monoclinic Ga2O3, Mo replacing Ga, charge +1, spin 1, on the Ga site with 6 O at a mean 2.00 Å, about C1 symmetry, nucleus: Ga with 4 O at 1.82 to 1.87 Å, 3.36 Å from the atom with the most spin; DD-PBE0 on HSE06 geometries (remark: the isotropic part lacks core polarization); isotropic hyperfine parameter a(⁶⁹Ga) 34.0 MHz; axial hyperfine coupling constant b of ⁶⁹Ga (with A∥ = a + 2b) 1.70 MHz
gallium arsenide (GaAs), interstitial Co atom, charge +1, spin 1, about Td symmetry, nucleus: Ga with 4 As at 2.45 to 2.46 Å, 8.39 Å from the atom with the most spin, mean of 24 alike; r2SCAN on HSE06 geometries (remark: the isotropic part lacks core polarization; in a test radical the isotropic part was over 25% off the all-electron value); isotropic hyperfine parameter a(⁶⁹Ga) 1.28 MHz; axial hyperfine coupling constant b of ⁶⁹Ga (with A∥ = a + 2b) 0.10 MHz
gallium nitride (GaN), Ru replacing Ga, charge -1, spin 2, about Cs symmetry, nucleus: Ga with 4 N at 1.90 to 1.97 Å, 3.16 Å from the atom with the most spin, mean of 2 alike; PBEsol on HSE06 geometries (remark: the ground state is unsure; the isotropic part lacks core polarization); isotropic hyperfine parameter a(⁶⁹Ga) 11.8 MHz; axial hyperfine coupling constant b of ⁶⁹Ga (with A∥ = a + 2b) 0.78 MHz
indium gallium zinc oxide (InGaZnO4) in P2/m, Ga-on-Zn antisite defect paired with Li replacing Zn, Ga and Zn ordered in rows, charge +1, spin 1/2, about C1 symmetry, nucleus: Ga with 4 O at 1.83 to 1.88 Å, 2.65 Å from the atom with the most spin; DD-PBE0 on HSE06 geometries (remark: the isotropic part lacks core polarization); isotropic hyperfine parameter a(⁶⁹Ga) -36.8 MHz; axial hyperfine coupling constant b of ⁶⁹Ga (with A∥ = a + 2b) -0.50 MHz
zinc-blende GaP in F-43m, Si on Ga's site next to Si on Ga's site, charge +1, spin 1/2, about C2v symmetry, nucleus: Ga with 4 P at 2.36 to 2.37 Å, 6.69 Å from the atom with the most spin, mean of 2 alike; PBEsol on HSE06 geometries (remark: the isotropic part lacks core polarization); isotropic hyperfine parameter a(⁶⁹Ga) 12.8 MHz; axial hyperfine coupling constant b of ⁶⁹Ga (with A∥ = a + 2b) 0.17 MHz
aluminum nitride (AlN), Ca replacing Al paired with Ga replacing Al, charge +1, spin 1, about C1 symmetry, nucleus: Ga with 4 N at 1.92 to 1.95 Å, part of the defect, 1.95 Å from the atom with the most spin; HSE06 (remark: the isotropic part lacks core polarization); isotropic hyperfine parameter a(⁶⁹Ga) -44.1 MHz; axial hyperfine coupling constant b of ⁶⁹Ga (with A∥ = a + 2b) 0.91 MHz
sapphire (Al2O3), Ga replacing Al paired with La replacing Al, charge +1, spin 1/2, about C1 symmetry, nucleus: Ga with 5 O at 1.82 to 2.12 Å, part of the defect, 2.36 Å from the atom with the most spin; HSE06 (remark: the isotropic part lacks core polarization); isotropic hyperfine parameter a(⁶⁹Ga) -53.1 MHz; axial hyperfine coupling constant b of ⁶⁹Ga (with A∥ = a + 2b) -1.86 MHz
wurtzite ZnO in P63mc, Ag on Zn's site next to Ga on Zn's site, charge +1, spin 1/2, about C1 symmetry, nucleus: Ga with 4 O at 1.83 to 1.87 Å, part of the defect, 3.53 Å from the atom with the most spin; PBEsol on HSE06 geometries (remark: the isotropic part lacks core polarization); isotropic hyperfine parameter a(⁶⁹Ga) -0.83 MHz; axial hyperfine coupling constant b of ⁶⁹Ga (with A∥ = a + 2b) 0.21 MHz